At the GGA-PBE level, Li2TaNbO6 in R3 (at 7.5 GPa) shows a mean atomic volume of 10.6 Å3/atom.

At the PET-OMAD-S (machine-learned potential) level, ZrSi2O6 in C222 shows a mean atomic volume of 17.1 Å3/atom.

According to GGA-PBEsol, orthorhombic RuCo3Si8 in Cmmm has a mean atomic volume of 13.1 Å3/atom.

At the PW91 level, trigonal Mg3S2Se in P3m1 shows a mean atomic volume of 24.2 Å3/atom.